First-principles data

DFT (PBEsol) run on IrNi2Sn (P4/mmm) finished: density = 13.17 g/cm³, average nearest-neighbour interatomic distance = 2.665 Å, length of lattice vector a = 3.805 Å, unit-cell parameter c = 3.731 Å, avg. NN distance at the Ir site (12 neighbors) = 2.673 Å
rev-vdW-DF2 run on HI3 (P21/m) finished: mean atomic volume = 36.3 Å³/atom
r²SCAN+rVV10 run on alpha-silver antimony sulfide (C2/c), -2.4% biaxial strain in the (100) plane finished: theoretical VBM–CBM gap = 1.54 eV [measured: unstrained AgSbS2 (miargyrite, C2/c): band gap 1.7 eV]
r²SCAN+D4 run on C10H6Cl2N2O4 (P-1) finished: formation enthalpy = -0.32 eV atom⁻¹